Crystal & System & Theory & Remark & CQ(⁶⁹Ga) [MHz] & Quadrupole asymmetry parameter \\
\hline
gallium(III) nitride & N–Sc defect pair (N_{i}–Sc_{Ga}), charge +2, spin 1/2, about Cs symmetry, nucleus: Ga with 4 N at 1.92 to 1.97 Å, 4.68 Å from the atom with the most spin, mean of 2 alike & hybrid DFT (HSE06) & the sign means little, as η is near 1 & -10.1 & 0.96 \\
beta-gallia & Pt-for-Ga substitution (PtGa), charge 0, spin 1/2, on the Ga site with 6 O at a mean 2.00 Å, about C1 symmetry, nucleus: Ga with 6 O at 1.94 to 2.06 Å, 3.1 Å from the atom with the most spin & hybrid DFT (HSE06) & the sign means little, as η is near 1 & 6.78 & 0.97 \\